Calculated properties

Formula; System; Functional; Remark; Activation barrier [eV]; Reverse barrier (from the adsorbed products) [eV]
H-terminated Ge(001)-(2×1) except at the reaction site; "reaction C2H5* → H* + C2H4(g) (β-hydride elimination; the group's β H atom goes to the Ge atom that bore the alkyl) at the two atoms of one dimer (Ge-C2H5 and Ge-H), 2.56 nm² simulation cell"; r2SCAN+rVV10; "not checked against measurements; a lower path may exist; other bonds change too"; 3.44; 0.86